[DFT (r2SCAN)] polar orthorhombic (Pca2_1) ZrO2, Gd on 12.5% of cation sites, Si on 6.25% of cation sites, compensating O vacancies on 3.12% of O sites, zero stress, single Zr26Gd4Si2O62 SQS, single domain, axis 1 ∥ long axis, axis 3 ∥ P (fluorite reference) (remark: not checked against measurements; the polar phase is strongly distorted): C44 = 57 GPa, C55 = 55 GPa, C66 = 83 GPa
[LAK with a full core hole on r2SCAN geometries] In-Ga-Zn oxide (amorphous, 1:3:2 metal atomic ratio), O atom (neighbours Zn at 1.88 Å (which has 4 O), Zn at 1.95 Å (4 O), In at 2.12 Å (5 O)), pristine, quenched model 2, 1 eV broadening, energies calibrated against the measured ZnO peak (remark: such values missed their lab check; a learned potential made the glass): X-ray absorption onset E_onset at the O K edge (0.25 Mb criterion) = 530.95 eV, spectral centroid E_c of the oxygen K-edge absorption in the range 528 to 548 eV = 538.49 eV, O K-edge XAS peak position (1st of 5 peaks) = 532.2 eV, O K-edge absorption peak energy (2nd of 5 peaks) = 535.0 eV, oxygen K-edge NEXAFS peak position (3rd peak out of 5) = 538.1 eV, position of the 4th of 5 absorption peaks at the O K edge = 540.6 eV
[ωB97X-D3(BJ)] gaseous BCl2NHN(CH3)2: total dipole moment = 3.67 D
[BEEF-vdW on rev-vdW-DF2 geometries] clean (001) surface of monoclinic HfO2, ordered monolayer of the thiol C18H38S (R-SH → RS* + H*, R = octadecyl, H* on a surface anion), coverage 2.53 molecules nm⁻², 2 per surface cell (remark: not checked against measurements; includes a rearrangement of the surface): SAM formation energy per molecule vs the unfunctionalized surface and gas-phase precursor (negative if exothermic) = -2.17 eV
[DFT (r2SCAN)] zinc-blende Si0.5Ge0.5, interstitial Sn diffusion, an ordered alloy, path: the lowest for long-range travel, charge 0 (remark: a rival form or path lies close; not checked against measurements): activation energy for migration under hydrostatic strain, volume change -1.5% = 1.173 eV, activation energy for migration under hydrostatic strain, volume change +1.5% = 1.176 eV, migration energy at -2% biaxial strain in the (001) plane for the most favorable orientation = 1.116 eV, migration energy at +2% biaxial strain in the (001) plane for the most favorable orientation = 1.109 eV, E_m under [110] uniaxial stress at -1% strain (most favourable orientation) = 1.132 eV, E_m under [110] uniaxial stress at +1% strain (most favourable orientation) = 1.126 eV
[DFT (r2SCAN)] substitutional N at the O site in a-InGaZnO with In:Ga:Zn = 1:1:2, charge +1, as N bonded to an O, with O bonded to Zn at 1.98 Å, Zn at 2.05 Å, and N bonded to Zn at 1.98 Å, Zn at 2.04 Å, In at 2.14 Å (remark: a learned potential made the glass): bond length d(O-N) = 1.525 Å, maximum harmonic wavenumber ν̃_max of the defect atoms, host held fixed = 743 1/cm, Bader effective charge of that O = -0.88 e, Bader effective charge of that N = -0.86 e
[HISS] β-trisilicon tetranitride (space group P63/m, #176), Bi(Si), μ_tot(q = +1) = 0 μB, μ_tot(q = 0) = 1 μB (remark: one charge is never the lowest (negative U)): offset ΔQ of the potential energy curve minima for charge states +1 and 0 = 1.34 amu^½ Å, maximum atomic displacement between charge states +1 and 0 = 0.14 Å
[hybrid DFT (HSE06)] tetragonal germanium(IV) oxide, W(i) (remark: a lower state may be missing; the guest may have taken a host atom's site; spin-orbit coupling matters here, and is left out; less sure for a partly filled d or f shell; an unsure finite-size correction; the host's gap may be too narrow; this method missed its lab check): (6+/5+) charge transition level above the VBM = 1.26 eV, (6+/5+) charge transition level below the CBM = 2.55 eV